First-principles data

| formula | symmetry | functional | remark | enthalpy of formation [eV atom⁻¹] |
|---|---|---|---|---|
| monoclinic C₂H₆Zn | P2₁/c | HSE06 | doubtful: it includes the strain energy of another functional's geometry | -0.08 |
| Hf6PtAl2 | P-62m | PBEsol | - | -0.48 |
| rhombohedral InAl₆P₆Sb | R3m | PET-OMAD-S (machine-learned potential) | - | -0.41 |
| Nb2Fe3 | I4/mmm | PET-OMat-S (machine-learned potential) | - | -0.02 |
| hexagonal BaSrPt₂Si₂ | P6̄m2 | PBEsol | - | -0.84 |
| LaHfNbO6 | P312 | HSE06 | - | -3.43 |
| MgMnCu2N | P4/mmm | HSE06 | doubtful: it includes the strain energy of another functional's geometry | 0.11 |
| rhombohedral Sc₂S₂Se | R3̄m | RPA@r2SCAN | - | -2.07 |